Calculated properties

crystal	space group	case	method	avg. 1NN radial relaxation around the defect (+ outward, − inward) [Å]	maximum host-atom displacement Δr_max [Å]
silver subfluoride (Ag2F)	P-3m1	neutral F vacancy, 27-atom cell	DFT (PBE)	-0.027	0.061
tetragonal PtS	-	S_Pt⁰ center, 32-atom simulation cell, -1% equibiaxial strain parallel to (001)	DFT (PBEsol)	0.033	0.052
Au3Ag	C2/m	neutral Ag vacancy, 36-atom cell	DFT (PBEsol)	-0.042	0.063
B2 MgAu	Pm-3m	neutral Au-on-Mg antisite, 32-atom cell	DFT (r2SCAN)	0.074	0.074